rev-vdW-DF2 gives Al(CH3)Cp adsorbed on Al-terminated Al3Ti(110) a shortest Al–Ti bond length between adsorbate and surface of 2.71 Å, a shortest bond from adsorbate Al to surface Al of 2.76 Å, a shortest C–Al bond length between adsorbate and surface of 2.40 Å, a largest Al-C bond length inside the adsorbate of 2.52 Å and a longest C–C bond in the adsorbed species of 1.44 Å.

rev-vdW-DF2 predicts that Al(CH3CH(CH3)O) adsorbed on Al-terminated γ-TiAl(110) has a shortest Al–Ti bond length between adsorbate and surface of 2.55 Å, a shortest bond from adsorbate Al to surface Al of 2.84 Å, a r(C–C) within the adsorbate of 1.52 Å, a r(Al–O) within the adsorbate of 1.70 Å and a r(C–O) within the adsorbate of 1.42 Å.